We ran HSE06 on r²SCAN+rVV10 geometries on carbon-doped polar orthorhombic ZrO₂ (space group Pca2_1), C on 3.12% of anion sites, compensating V_O on 3.12% of O sites (stress-free, Zr32C2O60 cell, uniform polarization reversal through the tetragonal structure) (remark: not checked against measurements; the reversed state isn't stable) and found that its kinetic barrier to reach the tetragonal polymorph is 15.6 meV per formula unit.